We ran DFT-LDA on trigonal Hf$_{3}$CN$_{2}$ (space group P$\bar{3}$m1) (uniaxial strain ε = -1% along [0001]) and found that its average DOS within approximately ±0.2 eV of the Fermi level is 0.262 states/eV per atom, its energy relative to the unstrained structure is 1.454 meV/atom and its longitudinal stress in uniaxial tension (+) or compression (−) is -4.085 GPa.
When orthorhombic NbOSe (space group Cmmm) is calculated with WC, the average DOS within approximately ±0.2 eV of the Fermi level is 0.555 states/eV per atom.
We ran GGA-PBEsol on orthorhombic ordered PtSn$_{0.5}$Si$_{0.5}$ (space group Pmn2$_{1}$) ((001) in-plane biaxial strain of +1%) and found that its average DOS within approximately ±0.2 eV of the Fermi level is 0.293 states/eV per atom and its mean in-plane stress σ$_{∥}$ (positive = tensile) is 2.076 GPa.
When monoclinic ordered Hf$_{0.25}$Ti$_{0.75}$N (space group C2/m) ((001) in-plane biaxial strain of +1.5%) is calculated with revTPSS, the average DOS within approximately ±0.2 eV of the Fermi level is 0.437 states/eV per atom.